First-principles data

4H-silicon carbide (space group P6_3mc), Al–Cl complex (Al_Si–Cl_C), 4H polytype, charge -1, spin 1/2, on the hexagonal site of C and the quasi-cubic site of Si, about C1 symmetry, nucleus: Cl with 2 Si at 2.17 to 2.47 Å and 1 Al at 2.25 Å, part of the defect, 2.47 Å from the atom with the most spin by HSE06 (remark: the isotropic part lacks core polarization; in a test radical the isotropic part was over 25% off the all-electron value) → smallest-magnitude principal component of A(³⁵Cl) 38.2 MHz, intermediate-magnitude principal value of the ³⁵Cl hyperfine tensor 38.4 MHz, ³⁵Cl HFC tensor principal component (largest in magnitude) 45.2 MHz